{"formula": "marshite (cuprous iodide)", "case": "Se replacing I (SeI), substituted fraction x = 1/16", "experimental value": "undoped CuI (sphalerite, F-43m): band gap = 3.06 eV (298 K)", "xc": "PBE", "calculated widest gap near the Fermi level [eV]": 1.085, "calculated gap between filled and empty levels [eV]": 0.000}
{"formula": "InGaSe2", "sg": "P-6m2, no. 187", "xc": "vdW-DF2", "calculated widest gap near the Fermi level [eV]": 0.342, "calculated gap between filled and empty levels [eV]": 0.342}
{"formula": "MnNiTi2O6", "sg": "R3, no. 146", "xc": "PBE", "calculated widest gap near the Fermi level [eV]": 0.680, "calculated gap between filled and empty levels [eV]": 0.472}
{"formula": "Cd5S2SeTe2", "sg": "Cm, no. 8", "xc": "HSE06", "calculated widest gap near the Fermi level [eV]": 0.872, "calculated gap between filled and empty levels [eV]": 0.872}
{"formula": "Mg2CdZnO4", "sg": "Pm", "xc": "PBE", "calculated widest gap near the Fermi level [eV]": 1.193, "calculated gap between filled and empty levels [eV]": 1.193}
{"formula": "InAlN2", "sg": "P3m1, no. 156", "case": "neutral vacancy on the Al sublattice (VAl) (site 2 of 2), cell size N_atoms = 32", "experimental value": "Al0.5In0.5N (alloy, wurtzite, P63mc): optical gap = 2.56 eV (film, sputtered on sapphire, degenerate n-type 10^20-10^21 cm-3, Burstein-Moss shifted)", "xc": "PBE", "remark": "doubtful: the moment doesn't fit the electron count, so bands are partly filled on this k-mesh", "calculated widest gap near the Fermi level [eV]": 0.563, "calculated gap between filled and empty levels [eV]": 0.000}
{"formula": "In6As5N", "sg": "P31m, no. 157", "case": "Ga replacing In (GaIn) (site 2 of 3), substituted fraction x = 1/18", "xc": "HSE06", "calculated widest gap near the Fermi level [eV]": 0.249, "calculated gap between filled and empty levels [eV]": 0.249}
{"formula": "alpha-quartz germanium oxide", "sg": "P3_121, no. 152", "case": "neutral vacancy on the Ge sublattice (VGe), cell size N_atoms = 27", "experimental value": "undoped GeO2 (hexagonal, quartz type, P3121): band gap = 6.6 eV", "xc": "HSE06@PBE", "remark": "doubtful", "calculated widest gap near the Fermi level [eV]": 2.076}